Calculated properties

Au3Ag2MgSc in C2
functional: DFT (r2SCAN)
average distance from the Sc site to its 20 nearest neighbors: 3.407 Å